Ti6Zn4AlCd (C2/m, monoclinic) / DFT-LDA (remark: doubtful: it includes the strain energy of another functional's geometry) / mixing enthalpy with respect to Cmmm Ti3Zn2Cd and Cmmm Ti3Zn2Al: -0.748 meV atom⁻¹